First-principles data

## hydroxylated wurtzite ZnO(0001), with 5.6 bridging OH per nm², surface O atom (bonded to H and Zn, and to Si of the adsorbate; 0.6 Å above the adsorbate-free surface's top heavy atom) beside intact adsorbed trisilylamine, coverage 0.92 per nm²
r2SCAN ΔSCF on r2SCAN+rVV10 geometries results
remark: its lab check passed, but had no case like this; the slab has an unscreened polarization field; at best metastable, as a reacted form is lower; a bond of the surface opens
final-state (screening) part of the O 1s shift (relative to the substrate's own line): 1.21 eV